[MACE-MPA-0 (machine-learned potential)] Ca2Mn2P2N (C2/m, no. 12), (010) surface, t_film = 7.4 Å: specific surface energy = 1.29 J m⁻²
[r²SCAN+rVV10] AuCoO2 (R-3m, no. 166), (11-20) surface, t_film = 7.2 Å: specific surface energy = 1.66 J m⁻²
[DFT (r2SCAN)] NaGaO2 (Pna21), (010) surface, 10.8 Å film: specific surface energy = 1.25 J m⁻²
[EAM (force field)] CoPtCu (I4mm, no. 107), (100) surface, t_film = 6.7 Å: specific surface energy = 2.49 J m⁻²
[PET-MAD-S 1.6 (machine-learned potential)] TiTa8 (I4/mmm), (100) surface, 9.8 Å film: specific surface energy = 2.80 J m⁻²
[r²SCAN+rVV10] V3CoNi2 (P4/mmm, no. 123), (110) surface, t_film = 5.3 Å: specific surface energy = 3.21 J m⁻²
[hybrid DFT (HSE06)] PtIn5 (I4/mcm, no. 140), (110) surface, t_film = 3.5 Å (remark: doubtful: it includes the strain energy of another functional's geometry): specific surface energy = 0.63 J m⁻²
[PET-MAD-S 1.6 (machine-learned potential)] Mo2CSi (P-6m2), (11-20) surface, 7.4 Å film: specific surface energy = 2.78 J m⁻²